DFT-PBEsol gives the band of the torsion of OH2 bonded to La (mixed with the rock of OH2 bonded to La; one mode per cell) at the reacting site after the step La-O-H* + Hf(NMe2)4 → La-O-Hf(NMe2)3* + HNMe2 (earlier: LaCp3 binds at O-H and loses Cp as CpH, then H2O replaces the grafted group's Cp with OH, releasing CpH (twice)) on alpha-cristobalite SiO₂ (101) surface carrying 4.9 × 10¹⁴ single silanols/cm² (1.6 nm² cell) (remark: not checked against measurements; another conformer than in r2SCAN+rVV10; other bonds also changed, which the equation doesn't show; the product may have lower forms; rough, from few k-points) an in-plane IR intensity per cell (x + y) of 51 km/mol.